{"compound": "Hf3Nb3Si2", "space_group": "No. 148", "method": "GGA-PBEsol", "N(E) within ~0.4 eV of E_F [states/eV per atom]": 1.014}
{"compound": "Cu6InO8", "space_group": "No. 225", "system": "C_O defect, 12.5% C doping", "method": "LDA+U", "N(E) within ~0.4 eV of E_F [states/eV per atom]": 0.377}
{"compound": "ScIrGa", "space_group": "Pnma", "system": "Ge substituting for Ga, 1 in 8", "method": "GGA-PBEsol", "N(E) within ~0.4 eV of E_F [states/eV per atom]": 0.513}
{"compound": "MnAuSe4", "space_group": "No. 10", "method": "GGA-PBEsol", "N(E) within ~0.4 eV of E_F [states/eV per atom]": 0.398, "spin polarization around the Fermi energy [%]": -48.90, "largest local spin magnetic moment μ_spin [μ_B]": 2.216}
{"compound": "NbMo2CrC2", "space_group": "No. 156", "system": "Ti_Nb defect, 1-in-4 replacement", "method": "TASK", "remark": "doubtful: the average over energy may be far from the value at the Fermi level itself, and can even change the other way", "N(E) within ~0.4 eV of E_F [states/eV per atom]": 0.523}
{"compound": "AgZn2GaO4", "space_group": "No. 42", "method": "GGA-PBEsol", "remark": "doubtful: it relaxed to a cell whose proportions differ from the given one's by over 8%", "N(E) within ~0.4 eV of E_F [states/eV per atom]": 0.303}
{"compound": "Nb3S4", "space_group": "No. 176", "system": "La_Nb defect, 8.33% La doping", "method": "r²SCAN", "N(E) within ~0.4 eV of E_F [states/eV per atom]": 0.345}
{"compound": "TiWRu3Co3", "space_group": "No. 99", "system": "Hf_Ti defect, 1-in-4 replacement", "method": "HSE", "N(E) within ~0.4 eV of E_F [states/eV per atom]": 0.643}
{"compound": "Zr3Fe2Si3", "space_group": "No. 63", "method": "HSE", "N(E) within ~0.4 eV of E_F [states/eV per atom]": 0.518}
{"compound": "V12Pt3As", "space_group": "Pmmm", "system": "neutral V vacancy (site 4 of 5), 32-atom cell", "method": "GGA-PBEsol", "N(E) within ~0.4 eV of E_F [states/eV per atom]": 1.129}
{"compound": "Ba4Ca5", "space_group": "No. 139", "system": "Sr_Ba defect, 1-in-12 replacement", "method": "GGA-PBEsol", "N(E) within ~0.4 eV of E_F [states/eV per atom]": 1.517}
{"compound": "RhCo3Al4", "space_group": "No. 123", "system": "Ni_Rh defect, 1-in-4 replacement", "method": "PBEsol+SOC", "N(E) within ~0.4 eV of E_F [states/eV per atom]": 0.489, "net spin magnetic moment per cell [μ_B]": 1.153, "largest local spin magnetic moment μ_spin [μ_B]": 0.200, "maximum magnitude of the site-projected orbital moment [μ_B]": 0.010}
{"compound": "Zr3CN2", "space_group": "No. 187", "method": "r²SCAN", "N(E) within ~0.4 eV of E_F [states/eV per atom]": 0.251}
{"compound": "FePt2Ni", "space_group": "No. 123", "method": "optB88-vdW", "N(E) within ~0.4 eV of E_F [states/eV per atom]": 1.025, "spin polarization around the Fermi energy [%]": -51.85, "largest local spin magnetic moment μ_spin [μ_B]": 3.086}
{"compound": "ZrV7C4S4", "space_group": "C2/m", "system": "close pair", "method": "HSE", "N(E) within ~0.4 eV of E_F [states/eV per atom]": 0.364}
{"compound": "MgHf2C", "space_group": "No. 166", "method": "r²SCAN", "N(E) within ~0.4 eV of E_F [states/eV per atom]": 0.413}